DFT results

HSE06 gives Mn2Cr(PO4)3 (C2/c) a largest sphere-integrated Mn moment magnitude of 3.26 μB and a largest sphere-integrated Cr moment magnitude of 2.51 μB.

r2SCAN predicts that K3NdSi2O7 (P63/mcm, no. 193) has an atomic volume of 16.5 Å^3/atom.

HSE06 predicts that C8H24Cl4N2Pd (P42/mnm, no. 136) has a calculated VBM–CBM gap of 3.44 eV.

r2SCAN+U shifted to the HSE06 gap predicts that Co(SO4)2 (P1, no. 1) has a calculated E_onset − Eg of 0.00 eV, a photon energy hν at the 10 per micron onset of direct absorption of 1.15 eV, an optical absorption coefficient for vertical transitions at a wavelength of 589 nm of 18 per μm and a photovoltaic efficiency limit of a 0.5 μm film from direct optical transitions of 33.3 %.